{"formula": "thermal ALD of Mo on Mo(110) from MoCp2Cl2, then N2H4", "case": "doses: 10 Pa for 2 s then 100 Pa for 10 s, with 5 s purges", "xc": "a mean-field microkinetic model on r2SCAN+rVV10//rev-vdW-DF2 (worse than guessing on published processes)", "remark": "this model missed its lab check; the precursor already loosens a ligand as it lands; the model has no sink for the precursor's carbon, so any that stays limits growth; saturation is unsure, as dense layers rebuild the surface; no growth of Mo, with solid MoC favoured; that may be false, as this functional puts deposition too far uphill", "net Mo loading per cycle at T = 400 °C [atoms/nm²]": 0.012}